InTi₃Se₆ (space group No. 164) by r2SCAN+rVV10 => average Bader charge of In 0.43 e, average Bader charge of Ti 1.69 e, average Bader charge of Se -0.92 e
C₁₀H₁₄O₂ (space group No. 4) by r2SCAN+rVV10 => average Bader charge of C 0.09 e, average Bader charge of H 0.11 e, average Bader charge of O -1.22 e
La₄Mg (space group No. 87) by r2SCAN => average Bader charge of La 0.12 e, average Bader charge of Mg -0.47 e
Cs₃Cu₂Cl₇ (space group No. 68) by r2SCAN+U+rVV10 => average Bader charge of Cs 0.87 e, average Bader charge of Cu 0.99 e, average Bader charge of Cl -0.65 e
Sc2InSe4 (space group Cmcm) by r2SCAN => average Bader charge of Sc 1.80 e, average Bader charge of In 0.98 e, average Bader charge of Se -1.14 e
LuVO₄ (space group No. 125) by r2SCAN => average Bader charge of Lu 2.29 e, average Bader charge of V 2.32 e, average Bader charge of O -1.15 e
MgNi₃As₂ (space group No. 12) by r2SCAN => average Bader charge of Mg 1.66 e, average Bader charge of Ni -0.08 e, average Bader charge of As -0.71 e
Ba₆La₂Al₄O₁₅ (space group No. 13) by r2SCAN => average Bader charge of Ba 1.57 e, average Bader charge of La 2.10 e, average Bader charge of Al 2.54 e, average Bader charge of O -1.58 e
Sr₂Ga₂Si (space group No. 12) by r2SCAN => average Bader charge of Sr 1.33 e, average Bader charge of Ga -0.80 e, average Bader charge of Si -1.06 e
Mg₃Pd₂Ag₃ (space group No. 189) by r2SCAN => average Bader charge of Mg 1.57 e, average Bader charge of Pd -1.55 e, average Bader charge of Ag -0.54 e
Ba₂RhTeO₆ (space group No. 166) by r2SCAN => average Bader charge of Ba 1.63 e, average Bader charge of Rh 1.20 e, average Bader charge of Te 2.96 e, average Bader charge of O -1.24 e
Ba2Sn6Bi (space group P-3m1) by r2SCAN => average Bader charge of Ba 1.24 e, average Bader charge of Sn -0.38 e, average Bader charge of Bi -0.19 e
Au₂PdSn (space group No. 119) by r2SCAN => average Bader charge of Au -0.35 e, average Bader charge of Pd -0.15 e, average Bader charge of Sn 0.86 e
Mn₆(P₃O₁₀)(P₂O₇)₂ (space group No. 11) by r2SCAN+U => average Bader charge of Mn 1.68 e, average Bader charge of P 3.89 e, average Bader charge of O -1.55 e
AcMoN₃ (space group No. 15) by r2SCAN => average Bader charge of Ac 2.18 e, average Bader charge of Mo 2.19 e, average Bader charge of N -1.46 e
CsSr₂BiO₅ (space group No. 71) by r2SCAN => average Bader charge of Cs 0.82 e, average Bader charge of Sr 1.60 e, average Bader charge of Bi 2.53 e, average Bader charge of O -1.31 e
Ba₈AgZn₂ (space group No. 12) by r2SCAN => average Bader charge of Ba 0.70 e, average Bader charge of Ag -1.90 e, average Bader charge of Zn -1.85 e
ScIr2B2 (space group I4/mmm) by r2SCAN => average Bader charge of Sc 1.71 e, average Bader charge of Ir -0.81 e, average Bader charge of B -0.05 e
PdAsSe (space group P21/c) by r2SCAN => average Bader charge of Pd 0.05 e, average Bader charge of As 0.27 e, average Bader charge of Se -0.32 e
Ba₂Zn₃In₅ (space group No. 72) by r2SCAN => average Bader charge of Ba 1.23 e, average Bader charge of Zn -0.31 e, average Bader charge of In -0.30 e
Sr₃Au₂Zn₉ (space group No. 71) by r2SCAN => average Bader charge of Sr 1.34 e, average Bader charge of Au -1.03 e, average Bader charge of Zn -0.22 e
Sc₂IrPd₃Ge₄ (space group No. 115) by r2SCAN => average Bader charge of Sc 1.64 e, average Bader charge of Ir -0.98 e, average Bader charge of Pd -0.82 e, average Bader charge of Ge 0.04 e
FeNi₃ (space group No. 44) by r2SCAN => average Bader charge of Fe 0.40 e, average Bader charge of Ni -0.13 e
Na₃CeSn₂Se₆ (space group No. 12) by r2SCAN+rVV10 => average Bader charge of Na 0.85 e, average Bader charge of Ce 1.83 e, average Bader charge of Sn 1.08 e, average Bader charge of Se -1.09 e